DFT results

When YIr$_{2}$(100) grown on Cu$_{2}$ZnGeSe$_{4}$(001) is calculated with r²SCAN+rVV10 (remark: this method failed a lab check: work of separation), the work of separation is 2.27 J/m².

We ran HSE06 with r²SCAN's spin-orbit shift on monolayer WTeSe stacked on monolayer Mo$_{0.5}$W$_{0.5}$S$_{2}$ and found that its theoretical lower sheet's gap is 2.051 eV and its theoretical upper sheet's gap is 1.493 eV.

We ran a dielectric-dependent hybrid + SOC on the BaTiO$_{3}$/SrHfO$_{3}$ heterojunction (substrate: BaTiO$_{3}$(001)) (remark: this method failed a lab check: barrier for electrons) and found that its electron barrier from the first layer into the second is 2.347 eV.

When Zn0.8125Mg0.1875Se0.0625Te0.9375/Hg0.4375Zn0.5625Se0.125Te0.875 on ZnTe(001) is calculated with HSE06 + SOC, the electron barrier from the first layer into the second is -0.951 eV, the hole barrier from the first layer into the second is -0.366 eV, the theoretical first layer's gap is 2.050 eV and the theoretical second layer's gap is 0.733 eV.